r2SCAN with semicore states gives an O atom (bonded to 1 Ga and 2 Zn at 1.79 to 1.97 Å) in amorphous InGaZnO4 (cooled at 3 K/ps) (defect-free, quenched sample 8) (remark: such values missed their lab check; a learned potential made the glass) a ¹⁷O quadrupolar coupling constant C_Q of 4.89 MHz.